Computed values

| Crystal | System | Theory | Remark | EB(Zr 3d5/2) (adsorbate-free surface E_vac = 0, calibrated to one experimental line) [eV] |
|---|---|---|---|---|
| hydroxylated monoclinic ZrO2(-111) surface (4.5 bridging OH/nm²) | surface Zr atom (bonded to 6 O; 1.4 Å below the adsorbate-free surface's top heavy atom) beside the adsorbed product of the step OH* + MeSO3H → O3SMe* + H2O, θ = 0.75 nm⁻² | PBEsol ΔSCF on r2SCAN+rVV10 geometries | its lab check passed, but had no case like this; its calibration, in a metal, may not carry over; the product may have lower forms; less sure for a transition metal in a compound | 186.15 |